First-principles data

Task: estimate the rev-vdW-DF2 result for chalcopyrite CdSnP2 (space group I-42d).
Answer: lattice constant a 5.942 Å and lattice constant c 11.653 Å
Experimentally, it has a = 5.901, c = 11.514 Å (chalcopyrite, 298 K).